Q: What does r2SCAN+rVV10//rev-vdW-DF2 give for the surface reaction COOH* → CO2* + H* on the Al-terminated γ-TiAl(110) surface (remark: the same calculation in rev-vdW-DF2 missed its lab check; the slab's lower magnetic state isn't used)?
A: The activation barrier from the adsorbed reactant is 0.76 eV.

Task: estimate the RPBE on r2SCAN geometries result for the γ-line for a rigid shift of 1/3[2-1-10] on the (01-11) plane of ZrB2 (P6/mmm) (cut between adjacent atomic planes with a spacing of 1.45 Å) (remark: not checked against measurements).
Answer: unstable stacking fault energy (relaxed only along the normal) 3890 mJ/m²

Q: What does r2SCAN+rVV10//rev-vdW-DF2 give for N2H4* → 2 NH2* on O-precovered Mo(110) (8.0 O/nm²) (slab cell with a surface area of 1.12 nm²) (remark: not checked against measurements)?
A: The reaction energy (each species adsorbed separately) is -2.41 eV.

Task: estimate the RPBE-D3//r2SCAN+rVV10 result for SOCl2 adsorbed on hydroxylated monoclinic ZrO2(-111), with 4.5 bridging OH per nm² (coverage 0.75 per nm², reacted: split into SO (on O and Zr), HCl (with H from the surface, on Zr) and Cl (on Zr), 2 S-Cl bonds opened) (remark: not checked against measurements; other products may be lower).
Answer: reactive adsorption energy from the gas (negative if exothermic) -2.06 eV

Q: What does PBEsol ΔSCF on r2SCAN+rVV10 geometries give for a Br atom (bonded to Ti, and to 2 Cu of the surface; one of 2 alike) of intact adsorbed TiBr4 on bare Cu(111) slab (adsorbate coverage of 1.14 per nm²) (remark: its lab check passed, but had no case like this)?
A: The core-level Br 3d5/2 binding energy (from the Fermi level, calibrated to one measured line) is 69.07 eV.

Q: What does r2SCAN+rVV10//rev-vdW-DF2 give for the reaction CH3Cl* → CH3* + Cl* on Si-terminated IrSi(011) (axes b < a < c) (remark: not checked against measurements)?
A: The reaction energy (each species adsorbed separately) is -2.24 eV.

Q: What does scalar-relativistic CCSD(T) give for the V + Hg system (two neutral atoms in free space) (lowest electronic state found, relative to the separated-atom limit) (remark: not checked against measurements)?
A: The interaction energy (1 Å apart) is 172.4 eV, the interaction energy (1.1 Å apart) is 112.0 eV, the interaction energy (1.2 Å apart) is 74.26 eV, the interaction energy (1.3 Å apart) is 50.14 eV, the interaction energy (1.4 Å apart) is 34.18 eV and the interaction energy (1.5 Å apart) is 23.22 eV.

Q: What does RPBE//rev-vdW-DF2 give for HCN* → CN* + H* on Co/Si-terminated CoSi2(110) (remark: not checked against measurements)?
A: The reaction energy (each species adsorbed separately) is 0.41 eV.

Q: What does PBEsol on r2SCAN+rVV10 geometries give for a tetragonal PbTiO3(001) thin film (space group P4mm) with platinum (001) top and bottom electrodes shorted together (17 cation planes thick, ending in PbO, fcc Pt strained to fit the film, abrupt single-domain model, with Ca in place of all the outermost cations at its top interface, at the bottom electrode) (remark: the same calculation in r2SCAN+rVV10 missed its lab check; carriers spilled into the film in r2SCAN+rVV10, so barriers and fields reflect a pinned band edge, not the interface; includes any change in the interface's bonding)?
A: The change in the electron barrier on polarization switching (pointing away from the electrode minus toward it) is 0.05 eV.

Task: estimate the optB88-vdW//rev-vdW-DF2 result for Cp-covered Al/Ir-terminated IrAl(110) (slab cell with a surface area of 1.02 nm²) (remark: not checked against measurements).
Answer: mean formation energy per adsorbate (1.0 per nm², against CH4(g) and H2(g)) 4.82 eV, mean formation energy per adsorbate (2.0 per nm², against CH4(g) and H2(g)) 4.79 eV and mean formation energy per adsorbate (3.9 per nm², against CH4(g) and H2(g)) 5.10 eV

Q: What does rev-vdW-DF2//r2SCAN+rVV10 give for HfCl4 adsorbed on a full inhibitor layer of CF3COOH (bound by CF3COOH + NH2* → C2O2F3* + NH3; 3.4 per nm²) on amorphous Si3N4 with 4.3 NH2 and 4.3 NH per nm² (1.16 nm² cell) (remark: not checked against measurements; one patch of a glass that a learned potential made; the slab has a lower form)?
A: The molecular adsorption energy (negative if bound) is -0.67 eV.

Q: What does rev-vdW-DF2 give for the bond scission of adsorbed CHCNH2 that gives CCNH2* and H* on cobalt (0001) (remark: this method missed its lab check)?
A: The activation barrier from the adsorbed reactant is 0.89 eV and the energy of the transition state relative to the gas-phase reactant is -2.24 eV.

Q: What does RPBE//rev-vdW-DF2 give for the dissociation of adsorbed C2 into 2 C adatoms on Ru(10-15)?
A: The activation barrier from the adsorbed reactant is 1.71 eV.

Task: estimate the rev-vdW-DF2 result for the cyclic adsorbate cyclo[C(C)CHCHCHCH] on an Ir(111) slab (remark: this method missed its lab check).
Answer: formation energy (against CH4(g) and H2(g)) 5.72 eV

Q: What does HSE06 on r2SCAN geometries give for an O atom (of a hydroxyl; neighbours In at 2.14 Å (which has 6 O), In at 2.17 Å (6 O); H at 0.968 Å; 0.97 Å from the defect) at interstitial H (charge -1; as a hydroxyl; nearest metals In at 2.7 Å, In at 2.8 Å, In at 2.9 Å, Ga at 2.9 Å and Zn at 3.1 Å) in amorphous mixed oxide of indium, gallium and zinc in the atomic proportions 3:1:1 (remark: such values missed their lab check; a learned potential made the glass; it may ionize in a larger cell; metals trap two of the electrons, and in HSE06 such forms are almost never as stable as charge +1; includes a lasting rearrangement of the glass)?
A: The quadrupole coupling C_Q of ¹⁷O is -6.93 MHz and the field-gradient asymmetry η is 0.83.

Q: What does r2SCAN give for a Ti dopant on a Sc site in Al3Sc (Pm-3m)?
A: The Bader charge of Ti is 0.94 e, the magnetic moment of Ti is 0.0 μB, the relaxation volume is -7.0 Å³ and the shortest Ti-Al distance is 2.85 Å.

Q: What does PBEsol give for P42/nmc-phase HfO2 whose cation sites are 6.25% Gd and whose O sites are 1.56% vacant, the vacancies compensating the dopant (ε_xx = ε_yy = +1% referred to the polar phase's (111) plane, this phase's own lowest-energy orientation, one SQS realization, Hf30Gd2O63) (remark: not checked against measurements; the tetragonal cell is distorted, and is tetragonal only on average)?
A: The mean optical permittivity is 5.08.

Q: What does r2SCAN (VASP) give for antimony on a germanium site at a coherent twin boundary (CTB) on (111) in Ge (Fd-3m) (charge state 0, carrier included as in heavily doped material, relative to the bulk site) (remark: not checked against measurements)?
A: The site energy (1.2 Å from the fault's middle, in hexagonal stacking) is -0.057 eV, the site energy (2.1 Å from the fault's middle, in cubic stacking) is -0.034 eV, the site energy (4.5 Å from the fault's middle, in cubic stacking) is 0.002 eV and the site energy (5.3 Å from the fault's middle, in cubic stacking) is 0.000 eV.

Q: What does r2SCAN ΔSCF give for an O atom (bonded to 3 Hf at 2.00 to 2.12 Å; 4.4 Å into the monoclinic HfO2(010) from the electrode's outer plane) in a stack of monoclinic HfO2(010) slab contacted on both sides by TiN(001), with a surplus of 7.5 O atoms nm⁻² (remark: atoms' shifts narrowly missed their lab check; one small model of the interface; the oxide's binding energies are probably too high)?
A: The core-level O 1s binding energy (from the Fermi level, calibrated to one measured line) is 530.36 eV.

Task: estimate the ωB97M-V//ωB97X-D3(BJ) result for the gas-phase dissociative electron attachment e⁻ + IrCp(PF3) → Ir(PF3)⁻ + Cp (remark: not checked against measurements; a ground state's spin is unsure).
Answer: thermochemical threshold energy at 0 K 2.31 eV

Q: What does G0W0@r2SCAN + r2SCAN relaxation energies give for a P dopant on an O site in Pb2ZrTiO6 (R3m) (site 9b, coordination shell 1 Zr + 1 Ti + 1 Pb, d_avg = 2.19 Å) (remark: an unsure finite-size correction; the host's gap is unsure; not converged with the cell's size; not checked against measurements)?
A: The transition level above valence band (+5/+3) is 2.28 eV.

Q: What does r2SCAN give for V_O with 2 added H near the a-Al2O3/a-InGaZnO4 interface (distance from interface 1 into the amorphous InGaZnO4: 6.4 Å) (remark: one site in one model; the defect moves or rebonds away from this site; a lower structure may be missing; the passivant doesn't stay bonded at the defect; its depth differs with its charge; not checked against measurements)?
A: The binding energy (positive if bound) relative to 2 free H atoms (Fermi level at the VBM of amorphous InGaZnO4) is 8.22 eV, the binding energy (positive if bound) relative to 2 free H atoms (Fermi level at mid-gap of amorphous InGaZnO4) is 6.71 eV and the binding energy (positive if bound) relative to 2 free H atoms (Fermi level at the CBM of amorphous InGaZnO4) is 5.20 eV.

Q: What does transition-state theory with Eckart tunneling on PW6B95-D3(BJ)//ωB97X-D3(BJ) give for the gas-phase abstraction Rh(acac)3 + OH → Rh(CH3C(O)CHC(CH2)O)(acac)2 + H2O (acac: acetylacetonate) (remark: not checked against measurements; overstated, as the saddle lies below the reactants)?
A: The log10 of the rate constant in cm³ molecule⁻¹ s⁻¹ (100 °C, high-pressure limit) is -11.3, the log10 of the rate constant in cm³ molecule⁻¹ s⁻¹ (200 °C, high-pressure limit) is -11.6, the log10 of the rate constant in cm³ molecule⁻¹ s⁻¹ (300 °C, high-pressure limit) is -11.8 and the log10 of the rate constant in cm³ molecule⁻¹ s⁻¹ (400 °C, high-pressure limit) is -11.9.

Task: estimate the ωB97M-V//ωB97X-D3(BJ) result for IrO2I2⁻(g) → IrOI2⁻(g) + O(g) (remark: not checked against measurements; unsure, as CCSD(T) disagrees).
Answer: dissociation energy at 0 K 4.27 eV